DFT results

Calculations on UMo2O6 (C2/m) with r2SCAN (remark: doubtful) yield a calculated band gap of 0.00 eV.